First-principles data

When CsTaCl6 [Pmn21] is calculated with DFT-HSE06, the calculated direct band gap is 4.06 eV.

We ran DFT-r2SCAN on Bi3O7Ta [No. 2] and found that its calculated direct band gap is 3.24 eV.

When HfMnO3 [No. 161] is calculated with DFT-r2SCAN, the calculated direct band gap is 3.09 eV.

When Al2As2GeTe [No. 160] is calculated with DFT-HSE06, the calculated direct band gap is 1.43 eV.

We ran DFT-r2SCAN on CaCu2O3 [No. 59] and found that its calculated direct band gap is 1.20 eV.

When Ba3Ho4O9 [R3] is calculated with DFT-HSE06 (remark: 4f levels left out), the calculated direct band gap is 5.15 eV.

We ran r²SCANh on BiIO2Sr [No. 63] and found that its calculated direct band gap is 4.39 eV and its volumetric mass density is 6.53 g/cm^3.

We ran r²SCAN+rVV10 on CrI3O9 [No. 173] and found that its calculated direct band gap is 2.54 eV.

When strontium lutetium oxide (SrLu2O4) [No. 62] is calculated with r²SCANh, the calculated direct band gap is 5.03 eV and the volumetric mass density is 8.58 g/cm^3.

When HfLuO4Rb [No. 62] is calculated with HSEsol, the calculated direct band gap is 5.48 eV and the volumetric mass density is 8.45 g/cm^3.

We ran DFT-HSE06 on O10Sn3Zr2 [No. 12] and found that its calculated direct band gap is 5.09 eV.

We ran DFT-HSE06 on IrNaS2 [No. 164] and found that its calculated direct band gap is 2.38 eV.

We ran HSEsol on Cd2MgO6Te [No. 146] and found that its calculated direct band gap is 3.40 eV, its volumetric mass density is 6.91 g/cm^3 and its energy relative to competing phases is 15 meV atom⁻¹.

When HgWO4 [C2/c] is calculated with DFT-HSE06, the calculated direct band gap is 4.08 eV.

We ran DFT-PBE on Cs3Rb3Br4Cl2 [C2/m] and found that its calculated direct band gap is 4.32 eV.

We ran r²SCAN+U on NaNdVO4 [P-421m] (remark: 4f levels left out) and found that its calculated direct band gap is 1.55 eV.